Computed values

Task: estimate the r²SCAN+U+rVV10 result for KCoMoCl6 (C2).
Answer: net magnetic moment μ 0.00 Bohr magnetons per atom

Task: estimate the r²SCAN+U result for MnFeSiO4 (Pnma).
Answer: net magnetic moment μ 0.00 Bohr magnetons per atom

Task: estimate the r²SCAN+U+rVV10 result for CoCl2·H2O (Pna21, #33).
Answer: net magnetic moment μ 0.00 Bohr magnetons per atom

Task: estimate the r²SCAN result for Nb2FePd9 (P4/mmm, #123).
Answer: net magnetic moment μ 0.00 Bohr magnetons per atom

Task: estimate the r²SCAN result for Y4CrGa12 (Im-3m, #229).
Answer: net magnetic moment μ 0.00 Bohr magnetons per atom

Q: What does r²SCAN give for Ni13Ir3 (Amm2)?
A: The net magnetic moment μ is 0.76 Bohr magnetons per atom.

Q: What does r²SCAN give for La5FeZn2 (Pbam)?
A: The net magnetic moment μ is 0.00 Bohr magnetons per atom.

Q: What does r²SCAN give for Ni5Si (Cm, #8)?
A: The net magnetic moment μ is 0.27 Bohr magnetons per atom.

Q: What does r²SCAN give for ZrMn6GaSn5 (P-6m2, #187)?
A: The net magnetic moment μ is 0.00 Bohr magnetons per atom.

Task: estimate the r²SCAN result for HfPdGa (P63/mmc, #194).
Answer: net magnetic moment μ 0.00 Bohr magnetons per atom

Q: What does r²SCAN+rVV10 give for RbLuMnS3 (Cmcm)?
A: The net magnetic moment μ is 0.00 Bohr magnetons per atom.

Q: What does r²SCAN give for La2YCo (Pnma, #62)?
A: The net magnetic moment μ is 0.00 Bohr magnetons per atom.

Task: estimate the r²SCAN result for CuCoS4 (P21/c, #14).
Answer: net magnetic moment μ 0.07 Bohr magnetons per atom

Task: estimate the r²SCAN result for WFe5 (P4/mmm, #123).
Answer: net magnetic moment μ 1.94 Bohr magnetons per atom

Task: estimate the r²SCAN result for Sr3NbO6 (P21/c, #14).
Answer: net magnetic moment μ 0.10 Bohr magnetons per atom

Q: What does r²SCAN+rVV10 give for RbTcI6 (C2/m, #12)?
A: The net magnetic moment μ is 0.34 Bohr magnetons per atom.

Q: What does r²SCAN+rVV10 give for Th7Te12 (P-6, #174)?
A: The net magnetic moment μ is 0.01 Bohr magnetons per atom.

Task: estimate the r²SCAN result for LaNiPt (P-6m2, #187).
Answer: net magnetic moment μ 0.00 Bohr magnetons per atom

Task: estimate the r²SCAN result for Mn3Ga2Cr12Se24 (I-4m2, #119).
Answer: net magnetic moment μ 1.24 Bohr magnetons per atom

Q: What does r²SCAN give for Sc2Fe2Al (Immm, #71)?
A: The net magnetic moment μ is 0.00 Bohr magnetons per atom.

Q: What does r²SCAN give for Ti2MnFeRh2Al2 (P-4m2, #115)?
A: The net magnetic moment μ is 0.00 Bohr magnetons per atom.

Task: estimate the r²SCAN result for Fe14CoAl (Cmmm).
Answer: net magnetic moment μ 2.39 Bohr magnetons per atom

Task: estimate the r²SCAN+U+rVV10 result for Tl5Ti2Cl12 (C2, #5).
Answer: net magnetic moment μ 0.00 Bohr magnetons per atom

Task: estimate the r²SCAN result for FeNi3Ge (C2/c, #15).
Answer: net magnetic moment μ 0.86 Bohr magnetons per atom

Task: estimate the r²SCAN+U+rVV10 result for Cd2FeI6 (C2/m, #12).
Answer: net magnetic moment μ 0.00 Bohr magnetons per atom

Q: What does r²SCAN+U+rVV10 give for K2AgCuCl5 (Cmc21)?
A: The net magnetic moment μ is 0.00 Bohr magnetons per atom.

Task: estimate the r²SCAN result for cubic NpP2O7.
Answer: net magnetic moment μ 0.30 Bohr magnetons per atom

Q: What does r²SCAN give for K4Sc3RuO8 (R-3m, #166)?
A: The net magnetic moment μ is 0.00 Bohr magnetons per atom.

Task: estimate the r²SCAN+U result for Li2PuCl6 (P42/mnm, #136).
Answer: net magnetic moment μ 0.44 Bohr magnetons per atom

Q: What does r²SCAN give for LaCu3O4 (Pm-3n, #223)?
A: The net magnetic moment μ is 0.00 Bohr magnetons per atom.

Task: estimate the r²SCAN result for MgV4S8 (R-3m, #166).
Answer: net magnetic moment μ 0.00 Bohr magnetons per atom

Task: estimate the r²SCAN result for CrNi2Ir (P4/mmm, #123).
Answer: net magnetic moment μ 0.38 Bohr magnetons per atom